First-principles data

crystal & space group & system & functional & result \\
\hline
Ta2AlC & P63/mmc & Cu on Al's site & r²SCAN & magnetic moment of Cu 0.0 μB; relaxation volume -0.9 Å³; shortest Cu-Ta distance 2.84 Å; shortest Cu-Al distance 2.97 Å \\
Zr & P63/mmc & Cu migration by the interstitial mechanism & r²SCAN & magnetic moment of Cu (at the transition state) 0.0 μB; relaxation volume (at the transition state) 13.4 Å³; shortest Cu-Zr distance (at the transition state) 2.44 Å \\